Compound  Space group  Case  Method  Isotropic part of the nitrogen-14 hyperfine tensor [MHz]  ¹⁴N anisotropic hyperfine constant b (A∥ = a + 2b) [MHz]  C_Q(¹⁴N) [MHz]  Spin density integrated over the atom's Voronoi cell [electrons]
wurtzite AlN  -  defect pair of a native N interstitial and Hf at the Al position, charge +1, spin 1/2, about C1 symmetry, nucleus: N with 1 N at 1.34 Å, 2 Al at 1.86 to 1.93 Å and 1 Hf at 2.14 Å, part of the defect, 1.34 Å from the atom with the most spin  DD-PBE0 on HSE06 geometries  7.21  15.9  -3.27  0.271
wurtzite GaN  P6₃mc, hexagonal  Re at the Ga position, charge +3, spin 1/2, about Cs symmetry, nucleus: N with 1 Re at 1.88 Å and 3 Ga at 2.08 to 2.09 Å, 1.88 Å from the atom with the most spin  PBEsol on HSE06 geometries  -0.93  3.58  -0.59  0.070